Formula  Symmetry  System  Functional  Volume [A^3/atom]
LaPt4In  F-43m  (001) in-plane biaxial strain of +0.5%  PBEsol  19